* atomic O adsorbed on Si-terminated TaSi2(10-12) precovered with 11.8 O per nm², 1.53 nm² surface supercell: r2SCAN+rVV10//rev-vdW-DF2 (remark: the same calculation in rev-vdW-DF2 missed its lab check on clean surfaces; the surface itself rearranges; the layer rearranges into a lower form than its reference; the layer has a lower arrangement that the search missed) formation energy (against H2O(g) and H2(g)) -2.08 eV, change in adsorption energy from the clean surface (positive if weaker) -0.57 eV
* interstitial oxygen near the interface between amorphous La2O3 and the underlying amorphous SiO2, 3.2 Å from interface 1 inside amorphous La2O3, coordinated by 4 La + 1 O in the +2 charge state and by 4 La in the -2 state, Fermi level at the a-La2O3 valence-band maximum, isolated O2 molecule as reference: HSE06 (remark: one site in one model; includes a wider rearrangement of the stack; the defect moves or rebonds away from this site; not converged with the cell's size; not checked against measurements) formation energy (charge +2) -3.13 eV, formation energy (charge +1) -1.00 eV, formation energy (charge 0) 0.09 eV
* CHOH adsorbed on Cl-precovered Mo(321) with 7.2 Cl atoms per nm², 1.11 nm² surface supercell: rev-vdW-DF2 (remark: this method missed its lab check on clean surfaces) formation energy (against CH4(g), H2O(g) and H2(g)) 1.27 eV, change in adsorption energy from the clean surface (positive if weaker) 0.36 eV
* atomic N adsorbed on Ru(0001) precovered with 0.6 cymene per nm², 1.59 nm² cell, cymene: p-cymene: r2SCAN+rVV10//rev-vdW-DF2 (remark: the same calculation in rev-vdW-DF2 missed its lab check on clean surfaces) formation energy (against NH3(g) and H2(g)) -0.42 eV